With SevenNet-l3i5 (machine-learned potential), we obtain for elpasolite Cs2NaLuF6 a ΔH_f of -3.42 eV/atom.

Calculations on MgScCu2 intermetallic in Fm-3m, #225 with SevenNet-l3i5 (machine-learned potential) yield a ΔH_f of -0.23 eV/atom.

With DFT-HSE06, we obtain for NbMoCN in R3m, #160 a ΔH_f of -0.46 eV/atom.

Calculations on ZrPt2 intermetallic in I4/mmm, #139 with DFT-HSE06 (remark: doubtful: it includes the strain energy of another functional's geometry) yield a ΔH_f of -1.18 eV/atom.